DFT results

* delafossite AgRhO2: r²SCAN electron mass (in the ab plane) 0.51 m_e, electron mass (along c) 0.44 m_e
* ScAuAl (P-62c): r²SCAN field gradient Vzz (Sc) 1.76 ×10²¹ V/m², field gradient's asymmetry (Sc) 0.92, quadrupole coupling size (Sc) 9.37 MHz, highest NQR line (Sc) 1.82 MHz, field gradient Vzz (Al) 1.11 ×10²¹ V/m², field gradient's asymmetry (Al) 0.94
* RaMgGe (P4/nmm): r²SCAN reflectance (450 nm) 47 %, reflectance (550 nm) 48 %, reflectance (633 nm) 51 %, reflectance (650 nm) 51 %
* Cs2UI4Cl2 (C2/m): r²SCAN+U energy of formation -1.74 eV per atom
* Tb3Ni19B10 (C2/m): r²SCAN volume 10.1 Å³ per atom
* Ta2C (Pnma): r²SCAN shear modulus 159 GPa, Young's modulus 400 GPa, Poisson ratio 0.26, density 15 g/cm³, hydrostatic bulk modulus 274 GPa, universal anisotropy index 0.14 [measured: Ta2C (Mo2C type, P-3m1): density = 15.05 g/cm³ (x-ray)]
* Zr2NbTe6 (C2/m): r²SCAN+rVV10 calculated band gap 0.00 eV
* Fe6Al2B (Fm-3m): r²SCAN volume 11.8 Å³ per atom
* Y2CuSi3 (P6/mmm): r²SCAN (remark: metallic, and in good metals electrons carry most of the heat) bulk over shear modulus 1.38, longitudinal sound speed 6.58 km/s, transverse sound speed 4.00 km/s, mean sound speed 4.42 km/s, Debye temperature 495 K, minimum lattice thermal conductivity 1.2 W/(m K)
* Cs2CrCl2F4 (I4/mmm): r²SCAN+U+rVV10 effective density of valence states at 300 K 3.4e+20 per cm³, distance to the next valence band of its spin 0.00 eV, distance to the valence top of the other spin 0.21 eV
* Ca2La2MgTi3O12 (P21/c): r²SCAN nearest neighbours (Ti–O) 1.91 Å, nearest neighbours (Mg–O) 1.98 Å, nearest neighbours (La–O) 2.30 Å, nearest neighbours (Ca–O) 2.36 Å
* TlIO3 (R3m): r²SCAN electrons per atom (filled shells, Tl 6s) 1.9, band centre from the valence band top (filled shells, Tl 6s) -2.69 eV, electrons per atom (filled shells, Tl 6p) 0.5, band centre from the valence band top (filled shells, Tl 6p) -2.63 eV, electrons per atom (filled shells, I 5p) 2.2, band centre from the valence band top (filled shells, I 5p) -5.05 eV